Relaxed structures from a DFT study of interstitial Li at the C core of the Frank partial of vacancy type in SiC (P63mc)

They can include metastable forms and reference structures, such as a clean host or a free molecule. Learned potentials proposed many of the starting structures, and made any amorphous part.

The host after the guest has left (360 C and 360 Si atoms), relaxed in r2SCAN:
720
Lattice="15.9459 -19.0004 0.0069 16.0182 19.0004 0.1043 0 0 12.3107" pbc="T T T"
C 15.936 -9.075 0.034
Si 14.178 -8.366 0.029
Si 19.472 -8.433 0.049
Si 10.662 -5.592 0.035
Si 7.122 5.758 0.048
C 14.194 -6.488 0.054
C 19.48 -6.546 0.07
Si 15.98 -5.929 0.068
Si 21.234 -5.864 0.072
C 16.029 -4.059 0.101
C 21.253 -3.998 0.091
C 10.708 -3.747 0.089
Si 17.793 -3.437 0.105
Si 12.539 -3.327 0.104
C 17.876 -1.564 0.141
Si 16.134 -0.935 0.147
Si 21.36 -0.914 0.145
C 11.059 0.936 0.138
C 14.3 3.413 0.132
C 19.497 3.421 0.144
Si 10.755 3.79 0.1
Si 21.252 3.988 0.14
Si 16.038 4.057 0.132
C 10.704 5.637 0.08
C 21.279 5.849 0.105
C 16.016 5.931 0.108
Si 12.469 6.39 0.093
Si 17.775 6.569 0.107
C 7.128 7.664 0.053
C 12.473 8.265 0.081
C 17.77 8.461 0.089
Si 10.663 8.689 0.071
Si 15.994 9.078 0.085
C 12.681 -1.499 0.179
Si 10.942 -0.856 0.174
C 16.134 0.931 0.175
Si 14.399 1.551 0.174
Si 19.542 1.55 0.209
C 21.279 0.916 0.295
C 8.307 -0.01 0.542
C 25.261 0.46 1.347
C 4.363 -0.39 1.445
Si 6.127 0.209 1.429
C 16.781 -16.757 1.487
C 18.62 -14.204 1.529
C 13.235 -14.04 1.51
Si 15.034 -13.49 1.522
Si 20.409 -13.519 1.55
C 15.044 -11.573 1.549
C 9.733 -11.102 1.527
Si 13.288 -10.825 1.543
C 7.943 -8.394 1.516
C 6.153 -5.692 1.501
Si 7.962 -5.253 1.498
C 7.981 -3.347 1.48
C 2.596 -2.923 1.473
Si 4.409 -2.345 1.472
Si 24.229 -1.103 1.537
Si 0.777 0.32 1.452
Si 27.186 0.531 1.485
C 6.317 2.257 1.512
Si 2.663 2.873 1.49
C 20.403 -11.589 1.571
Si 18.609 -10.997 1.564
C 18.598 -9.097 1.582
C 13.267 -8.934 1.561
C 23.925 -8.743 1.595
Si 16.83 -8.457 1.579
Si 22.118 -8.304 1.593
Si 11.515 -8.155 1.551
C 16.844 -6.568 1.604
C 22.117 -6.436 1.607
C 11.521 -6.278 1.573
Si 18.609 -5.936 1.612
Si 13.338 -5.832 1.595
Si 23.864 -5.709 1.598
C 18.646 -4.064 1.637
C 13.395 -3.983 1.636
C 23.843 -3.889 1.595
Si 15.179 -3.416 1.644
Si 20.396 -3.404 1.637
Si 9.818 -3.057 1.612
Si 25.496 -2.976 1.591
C 29.105 -2.934 1.572
C 30.886 -0.309 1.553
C 27.367 2.519 1.57
Si 29.189 3.025 1.586
Si 8.053 3.276 1.575
Si 23.88 3.799 1.577
C 8.03 5.207 1.589
C 23.936 5.645 1.592
C 13.373 5.843 1.638
Si 25.757 6.001 1.608
Si 9.778 6.101 1.616
Si 15.128 6.536 1.643
Si 20.418 6.505 1.642
C 9.798 7.986 1.61
Si 7.983 8.379 1.593
C 15.125 8.423 1.626
C 20.419 8.387 1.626
Si 23.995 8.718 1.618
Si 13.332 8.945 1.619
Si 18.655 9.07 1.626
C 13.319 10.844 1.603
C 18.637 10.966 1.612
Si 11.511 11.301 1.596
Si 22.197 11.401 1.616
Si 16.853 11.626 1.607
C 11.494 13.216 1.587
C 16.828 13.546 1.592
Si 13.214 14.087 1.583
Si 18.621 14.154 1.594
Si 14.964 16.751 1.567
C 15.274 -1.55 1.684
C 20.493 -1.543 1.677
Si 13.542 -0.913 1.698
Si 18.733 -0.937 1.683
C 13.532 0.932 1.706
C 18.7 0.928 1.738
Si 11.773 1.51 1.706
Si 16.962 1.562 1.711
C 11.671 3.329 1.656
C 16.901 3.439 1.675
C 22.096 3.358 1.684
Si 13.41 3.99 1.662
Si 18.646 4.054 1.678
C 18.644 5.93 1.65
C 9.946 -1.224 1.786
Si 22.171 1.513 1.872
C 8.575 -0.262 1.99
C 7.175 -0.658 2.736
Si 24.481 1.274 2.833
C 14.041 -16.694 3.018
Si 15.873 -16.1 3.031
C 8.83 -5.962 3.048
Si 5.29 -4.98 3.034
C 5.302 -3.053 3.013
Si 7.124 -2.575 2.98
C 1.68 -0.334 2.999
C 28.058 -0.271 3.049
Si 3.5 0.295 2.995
C 3.573 2.23 3.03
Si 5.394 2.911 3.05
C 15.915 -14.175 3.058
Si 17.715 -13.558 3.071
Si 12.384 -13.299 3.053
C 17.719 -11.639 3.097
C 12.386 -11.387 3.078
Si 15.944 -10.971 3.092
Si 21.267 -10.886 3.117
Si 10.639 -10.573 3.07
C 15.936 -9.076 3.112
C 21.253 -8.997 3.127
C 10.6 -8.684 3.083
Si 14.179 -8.367 3.106
Si 19.474 -8.435 3.126
Si 24.799 -8.037 3.134
Si 8.847 -7.859 3.057
C 14.196 -6.489 3.131
C 19.481 -6.547 3.147
C 24.799 -6.167 3.135
Si 15.981 -5.929 3.145
Si 21.235 -5.865 3.149
Si 10.661 -5.583 3.111
Si 26.52 -5.267 3.133
Si 22.991 -3.315 3.133
C 26.492 -3.337 3.128
Si 28.155 -2.334 3.106
C 23.158 -1.419 3.107
Si 29.956 0.354 3.089
C 8.973 2.85 3.148
C 24.701 3.092 3.096
Si 26.546 3.323 3.118
C 5.382 4.87 3.083
C 26.604 5.245 3.143
Si 7.122 5.74 3.12
Si 23.078 6.327 3.143
C 7.129 7.652 3.126
Si 10.661 8.684 3.148
C 10.663 10.566 3.135
C 15.972 10.978 3.148
Si 14.173 11.552 3.14
C 14.141 13.492 3.126
C 19.509 13.485 3.136
Si 15.92 14.181 3.127
C 15.889 16.11 3.112
Si 17.705 16.739 3.115
C 16.03 -4.058 3.176
C 21.253 -3.999 3.168
C 10.705 -3.719 3.16
Si 17.793 -3.437 3.181
Si 12.546 -3.339 3.178
C 17.873 -1.563 3.217
C 12.682 -1.512 3.243
Si 16.131 -0.934 3.221
Si 21.361 -0.913 3.221
C 16.114 0.932 3.241
Si 14.37 1.55 3.236
C 14.294 3.411 3.204
C 19.498 3.421 3.22
Si 10.728 3.746 3.184
Si 21.253 3.989 3.218
Si 16.034 4.056 3.207
C 10.687 5.606 3.163
C 21.28 5.849 3.183
C 16.012 5.929 3.185
Si 12.459 6.376 3.172
Si 17.773 6.568 3.185
C 23.078 8.201 3.155
C 12.469 8.255 3.159
C 17.769 8.46 3.168
Si 21.322 8.949 3.163
Si 15.992 9.075 3.164
C 21.3 10.838 3.157
Si 19.53 11.572 3.151
Si 10.971 -0.879 3.298
C 10.984 0.908 3.282
Si 19.545 1.551 3.284
C 21.281 0.916 3.371
Si 9.162 1.002 3.366
Si 6.339 0.204 4.379
C 25.261 0.46 4.426
C 7.988 -3.337 4.537
C 2.612 -2.912 4.55
Si 4.438 -2.325 4.54
C 4.475 -0.371 4.477
Si 0.771 0.32 4.54
C 16.779 -16.756 4.57
C 18.618 -14.202 4.609
C 13.235 -14.04 4.588
Si 15.034 -13.49 4.601
Si 20.407 -13.517 4.628
C 15.044 -11.572 4.626
C 20.402 -11.588 4.649
C 9.732 -11.103 4.605
Si 18.608 -10.997 4.641
Si 13.288 -10.824 4.621
C 13.266 -8.932 4.639
C 7.944 -8.392 4.595
Si 11.514 -8.15 4.628
C 11.519 -6.268 4.648
C 6.158 -5.687 4.577
Si 7.966 -5.24 4.573
Si 24.229 -1.103 4.615
C 30.883 -0.309 4.637
Si 27.186 0.531 4.564
C 6.345 2.274 4.572
C 27.367 2.519 4.648
Si 2.66 2.877 4.573
Si 14.963 16.752 4.649
C 18.598 -9.097 4.659
C 23.925 -8.744 4.67
Si 16.83 -8.457 4.657
Si 22.118 -8.304 4.67
C 16.844 -6.568 4.68
C 22.117 -6.436 4.685
Si 18.61 -5.936 4.688
Si 13.339 -5.832 4.673
Si 23.864 -5.709 4.675
C 18.647 -4.064 4.713
C 13.396 -3.983 4.713
C 23.843 -3.889 4.673
Si 15.181 -3.417 4.72
Si 20.397 -3.404 4.714
Si 9.812 -3.017 4.7
Si 25.496 -2.976 4.669
C 29.105 -2.934 4.651
Si 29.189 3.025 4.665
Si 8.037 3.3 4.677
C 11.675 3.32 4.73
C 16.902 3.439 4.747
Si 23.88 3.799 4.655
Si 13.41 3.99 4.736
C 8.032 5.215 4.67
C 23.936 5.645 4.67
C 13.373 5.842 4.716
C 18.645 5.93 4.727
Si 25.757 6.001 4.686
Si 9.779 6.1 4.696
Si 15.128 6.536 4.72
Si 20.418 6.506 4.719
C 9.798 7.985 4.687
Si 7.983 8.379 4.666
C 15.124 8.422 4.705
C 20.419 8.387 4.705
Si 23.996 8.719 4.697
Si 13.331 8.943 4.696
Si 18.656 9.072 4.705
C 13.319 10.842 4.681
C 18.638 10.969 4.693
Si 11.51 11.301 4.673
Si 22.2 11.405 4.694
Si 16.855 11.629 4.685
C 11.494 13.216 4.665
C 16.833 13.55 4.67
Si 13.213 14.088 4.661
Si 18.629 14.163 4.671
C 15.274 -1.552 4.757
C 20.495 -1.543 4.752
Si 13.544 -0.915 4.777
Si 18.736 -0.937 4.757
C 13.546 0.928 4.782
C 18.7 0.928 4.808
Si 11.797 1.503 4.811
Si 16.962 1.563 4.776
C 22.096 3.358 4.761
Si 18.646 4.054 4.753
C 9.946 -1.182 4.871
Si 22.172 1.514 4.949
C 8.762 -0.076 5.11
C 7.296 -0.569 5.754
Si 24.481 1.275 5.91
Si 7.181 -2.52 6.033
Si 3.571 0.301 6.047
C 14.041 -16.693 6.097
Si 15.874 -16.099 6.111
C 15.915 -14.174 6.137
Si 12.384 -13.299 6.131
Si 10.638 -10.572 6.147
Si 8.848 -7.852 6.135
C 8.832 -5.952 6.125
Si 5.31 -4.955 6.109
C 5.343 -3.01 6.084
C 1.719 -0.327 6.066
C 28.058 -0.27 6.128
C 3.591 2.234 6.103
Si 5.411 2.907 6.121
Si 17.715 -13.557 6.151
C 17.719 -11.638 6.175
C 12.385 -11.386 6.156
Si 15.944 -10.97 6.17
Si 21.264 -10.88 6.193
C 15.936 -9.075 6.189
C 21.251 -8.993 6.205
C 10.6 -8.682 6.159
Si 14.179 -8.367 6.184
Si 19.472 -8.433 6.204
Si 24.798 -8.036 6.211
C 14.197 -6.489 6.208
C 19.48 -6.545 6.225
C 24.799 -6.166 6.213
Si 15.982 -5.93 6.222
Si 21.234 -5.864 6.227
Si 10.661 -5.57 6.188
Si 26.52 -5.266 6.21
C 21.253 -3.998 6.245
C 10.707 -3.703 6.234
Si 22.99 -3.315 6.211
C 26.491 -3.336 6.206
Si 28.155 -2.333 6.185
C 23.157 -1.419 6.185
Si 29.957 0.355 6.17
C 8.996 2.878 6.235
C 24.7 3.092 6.174
Si 26.545 3.324 6.196
C 5.387 4.872 6.156
C 26.604 5.246 6.221
C 10.694 5.614 6.241
Si 7.118 5.76 6.194
Si 23.078 6.328 6.221
C 7.127 7.665 6.199
C 23.079 8.202 6.234
C 12.47 8.259 6.237
C 17.77 8.462 6.246
Si 10.662 8.688 6.224
Si 21.323 8.953 6.241
Si 15.994 9.078 6.24
C 10.664 10.568 6.212
C 21.303 10.843 6.235
C 15.974 10.981 6.226
Si 14.174 11.554 6.217
Si 19.537 11.582 6.228
C 14.145 13.495 6.203
C 19.525 13.502 6.213
Si 15.925 14.187 6.205
C 15.899 16.116 6.19
Si 17.723 16.747 6.191
C 16.033 -4.06 6.252
Si 17.796 -3.437 6.257
Si 12.549 -3.333 6.256
C 17.881 -1.565 6.289
C 12.693 -1.506 6.321
Si 16.142 -0.935 6.293
Si 21.36 -0.914 6.298
C 16.135 0.931 6.309
Si 14.401 1.554 6.305
C 14.304 3.414 6.275
C 19.497 3.421 6.297
Si 10.744 3.756 6.265
Si 21.252 3.989 6.295
Si 16.04 4.058 6.281
C 21.28 5.849 6.26
C 16.016 5.931 6.262
Si 12.464 6.381 6.251
Si 17.775 6.57 6.262
Si 10.981 -0.861 6.38
C 11.049 0.929 6.395
C 21.279 0.916 6.447
Si 19.544 1.55 6.359
Si 9.231 1.042 6.535
Si 6.393 0.246 7.463
C 25.26 0.461 7.503
C 16.789 -16.754 7.646
C 8.001 -3.31 7.615
C 2.632 -2.901 7.626
Si 4.465 -2.306 7.614
C 4.519 -0.356 7.552
Si 0.798 0.323 7.612
Si 27.185 0.531 7.642
Si 2.673 2.875 7.648
C 18.623 -14.203 7.686
C 13.235 -14.039 7.666
Si 15.034 -13.489 7.679
Si 20.41 -13.517 7.704
C 15.044 -11.571 7.704
C 20.403 -11.586 7.726
C 9.732 -11.101 7.683
Si 18.609 -10.996 7.719
Si 13.288 -10.824 7.699
C 18.598 -9.096 7.737
C 13.267 -8.933 7.716
C 23.924 -8.738 7.747
Si 16.829 -8.456 7.734
C 7.946 -8.387 7.673
Si 22.116 -8.301 7.748
Si 11.515 -8.151 7.702
C 11.521 -6.274 7.719
Si 13.339 -5.832 7.749
C 6.165 -5.674 7.654
Si 7.971 -5.22 7.651
Si 25.496 -2.975 7.747
C 29.109 -2.932 7.728
Si 24.228 -1.103 7.693
C 30.897 -0.306 7.712
C 6.371 2.299 7.652
C 27.367 2.52 7.726
Si 29.188 3.026 7.743
Si 8.059 3.354 7.744
Si 23.88 3.799 7.733
C 8.027 5.254 7.74
C 23.935 5.645 7.748
Si 7.982 8.386 7.742
Si 11.511 11.304 7.75
C 11.495 13.218 7.742
C 16.841 13.557 7.747
Si 13.216 14.09 7.738
Si 18.639 14.173 7.748
Si 14.971 16.755 7.725
C 16.843 -6.567 7.759
C 22.116 -6.434 7.763
Si 18.608 -5.935 7.767
Si 23.864 -5.708 7.753
C 18.646 -4.063 7.792
C 13.401 -3.983 7.787
C 23.843 -3.888 7.751
Si 15.186 -3.417 7.796
Si 20.396 -3.404 7.792
Si 9.825 -2.999 7.786
C 15.298 -1.555 7.828
C 20.494 -1.544 7.831
Si 13.575 -0.911 7.846
Si 18.735 -0.938 7.836
C 11.707 3.341 7.803
C 16.902 3.439 7.825
C 22.095 3.358 7.839
Si 13.431 4.002 7.811
Si 18.647 4.055 7.831
C 13.384 5.852 7.793
C 18.646 5.931 7.805
Si 25.756 6.002 7.764
Si 9.783 6.116 7.771
Si 15.135 6.542 7.797
Si 20.419 6.507 7.797
C 9.798 7.996 7.763
C 15.128 8.427 7.782
C 20.42 8.389 7.782
Si 23.996 8.723 7.774
Si 13.334 8.948 7.773
Si 18.658 9.076 7.782
C 13.32 10.846 7.757
C 18.642 10.975 7.769
Si 22.203 11.415 7.771
Si 16.859 11.634 7.762
C 13.612 0.932 7.85
C 18.704 0.927 7.886
Si 11.887 1.527 7.877
Si 16.968 1.561 7.854
C 9.961 -1.159 7.954
Si 22.169 1.513 8.027
C 8.797 -0.044 8.277
C 7.333 -0.534 8.878
Si 24.479 1.275 8.988
Si 7.198 -2.498 9.123
C 1.739 -0.325 9.145
Si 3.604 0.303 9.126
C 14.043 -16.692 9.173
Si 15.876 -16.098 9.186
C 15.917 -14.174 9.213
Si 17.717 -13.557 9.227
Si 12.384 -13.298 9.208
C 12.385 -11.385 9.233
Si 15.944 -10.97 9.248
Si 10.638 -10.57 9.224
C 10.599 -8.679 9.236
Si 8.845 -7.847 9.214
C 8.828 -5.943 9.206
Si 5.316 -4.945 9.187
C 5.356 -2.999 9.164
C 28.06 -0.269 9.203
Si 29.961 0.356 9.243
C 3.605 2.236 9.181
Si 5.425 2.914 9.197
C 5.392 4.878 9.235
C 17.72 -11.638 9.252
Si 21.262 -10.875 9.271
C 15.936 -9.074 9.267
C 21.249 -8.989 9.282
Si 14.178 -8.366 9.262
Si 19.471 -8.431 9.282
Si 24.798 -8.035 9.289
C 14.194 -6.488 9.287
C 19.479 -6.544 9.303
C 24.799 -6.165 9.291
Si 15.98 -5.929 9.301
Si 21.233 -5.863 9.305
Si 10.665 -5.581 9.256
Si 26.52 -5.265 9.288
C 16.03 -4.059 9.332
C 21.252 -3.998 9.323
C 10.716 -3.735 9.293
Si 17.794 -3.438 9.337
Si 12.552 -3.328 9.329
Si 22.99 -3.315 9.289
C 26.492 -3.336 9.283
Si 28.156 -2.332 9.261
C 23.156 -1.419 9.263
C 9.04 2.977 9.271
C 24.7 3.092 9.251
Si 26.545 3.324 9.273
Si 10.773 3.793 9.328
C 26.603 5.246 9.299
C 10.71 5.64 9.315
Si 7.116 5.78 9.268
C 21.279 5.849 9.338
C 16.019 5.933 9.34
Si 23.077 6.328 9.298
Si 12.473 6.393 9.327
Si 17.777 6.571 9.34
C 7.125 7.678 9.277
C 23.078 8.202 9.31
C 12.475 8.268 9.314
C 17.772 8.463 9.322
Si 10.664 8.693 9.301
Si 21.323 8.955 9.318
Si 15.996 9.081 9.318
C 10.664 10.572 9.289
C 21.305 10.846 9.311
C 15.975 10.984 9.302
Si 14.175 11.556 9.294
Si 19.539 11.585 9.305
C 14.147 13.497 9.28
C 19.53 13.508 9.291
Si 15.928 14.189 9.281
C 15.905 16.119 9.266
Si 17.732 16.751 9.265
C 17.88 -1.566 9.372
C 12.732 -1.505 9.375
Si 11.02 -0.851 9.448
Si 16.14 -0.937 9.377
Si 21.359 -0.914 9.377
C 11.159 0.947 9.423
C 16.15 0.929 9.394
Si 19.541 1.55 9.44
Si 14.422 1.553 9.389
C 14.309 3.415 9.358
C 19.496 3.421 9.376
Si 21.251 3.988 9.373
Si 16.044 4.059 9.361
C 21.277 0.915 9.527
Si 9.372 1.18 9.585
Si 6.447 0.276 10.599
C 25.26 0.46 10.58
C 16.787 -16.755 10.719
C 13.235 -14.039 10.743
C 7.944 -8.391 10.749
C 6.164 -5.674 10.733
Si 7.969 -5.213 10.737
C 7.999 -3.282 10.72
C 2.629 -2.901 10.704
Si 4.463 -2.311 10.691
C 4.547 -0.358 10.652
Si 0.789 0.322 10.68
Si 27.186 0.531 10.718
C 6.388 2.314 10.735
Si 2.671 2.875 10.721
C 18.623 -14.203 10.762
Si 15.034 -13.489 10.755
Si 20.413 -13.518 10.783
C 15.044 -11.572 10.782
C 20.405 -11.587 10.804
C 9.732 -11.101 10.76
Si 18.61 -10.996 10.797
Si 13.288 -10.824 10.776
C 18.598 -9.096 10.815
C 13.267 -8.933 10.794
C 23.923 -8.738 10.827
Si 16.829 -8.456 10.813
Si 22.116 -8.301 10.826
Si 11.515 -8.151 10.781
C 16.843 -6.567 10.837
C 22.116 -6.434 10.841
C 11.519 -6.273 10.8
Si 18.608 -5.936 10.845
Si 13.336 -5.828 10.829
Si 23.864 -5.708 10.831
C 23.843 -3.888 10.829
Si 9.866 -3.029 10.846
Si 25.496 -2.975 10.824
C 29.108 -2.932 10.804
Si 24.228 -1.103 10.771
C 30.893 -0.307 10.785
C 27.367 2.52 10.803
Si 29.189 3.026 10.819
Si 8.069 3.393 10.797
Si 23.88 3.799 10.811
C 8.027 5.278 10.812
C 23.935 5.645 10.825
Si 25.756 6.002 10.841
Si 9.787 6.126 10.846
C 9.799 8.002 10.84
Si 7.982 8.386 10.824
C 13.321 10.847 10.835
C 18.64 10.973 10.844
Si 11.511 11.303 10.828
Si 22.203 11.413 10.848
Si 16.858 11.632 10.839
C 11.495 13.218 10.82
C 16.839 13.556 10.824
Si 13.215 14.089 10.815
Si 18.637 14.171 10.825
Si 14.969 16.754 10.799
C 18.646 -4.063 10.871
C 13.393 -3.978 10.87
Si 15.18 -3.417 10.877
Si 20.396 -3.404 10.871
C 15.285 -1.555 10.917
C 20.493 -1.544 10.91
Si 13.553 -0.92 10.935
Si 18.734 -0.938 10.917
C 13.63 0.926 10.939
Si 11.921 1.527 10.943
Si 16.965 1.561 10.943
C 11.705 3.343 10.887
C 16.901 3.439 10.908
C 22.095 3.358 10.917
Si 13.431 4.004 10.893
Si 18.646 4.054 10.911
C 13.385 5.855 10.871
C 18.645 5.93 10.883
Si 15.136 6.542 10.875
Si 20.419 6.506 10.874
C 15.128 8.427 10.858
C 20.419 8.388 10.858
Si 23.996 8.72 10.851
Si 13.335 8.95 10.851
Si 18.657 9.074 10.858
C 10.139 -1.283 10.957
C 18.701 0.927 10.97
Si 22.169 1.513 11.105
Si 9.335 1.189 11.926
Si 24.48 1.275 12.066
C 14.042 -16.693 12.249
C 5.313 -3.033 12.25
C 7.092 -0.515 12.249
C 1.707 -0.331 12.213
Si 3.547 0.298 12.193
Si 15.875 -16.1 12.261
C 15.916 -14.175 12.29
Si 17.716 -13.558 12.304
Si 12.384 -13.299 12.286
C 17.719 -11.639 12.33
C 12.385 -11.386 12.311
Si 15.944 -10.97 12.325
Si 10.639 -10.572 12.302
C 10.6 -8.682 12.315
Si 8.845 -7.856 12.289
C 8.827 -5.959 12.281
Si 5.296 -4.972 12.267
Si 7.136 -2.57 12.257
Si 28.156 -2.333 12.338
C 23.157 -1.419 12.341
C 28.06 -0.27 12.28
Si 29.959 0.355 12.319
C 3.591 2.23 12.254
Si 5.412 2.906 12.278
C 9.022 2.965 12.346
C 24.7 3.092 12.329
C 5.39 4.87 12.316
C 15.896 16.114 12.342
Si 17.716 16.743 12.339
Si 21.265 -10.881 12.351
C 21.251 -8.994 12.36
Si 24.798 -8.036 12.368
C 24.799 -6.166 12.368
Si 26.52 -5.266 12.366
Si 22.99 -3.315 12.367
C 26.492 -3.337 12.361
Si 26.546 3.324 12.351
C 26.604 5.245 12.376
Si 23.077 6.327 12.376
C 23.078 8.201 12.387
Si 21.322 8.951 12.394
C 10.664 10.569 12.369
C 21.301 10.841 12.386
C 15.973 10.98 12.379
Si 14.174 11.554 12.373
Si 19.533 11.575 12.383
C 14.144 13.494 12.357
C 19.515 13.493 12.37
Si 15.923 14.184 12.358
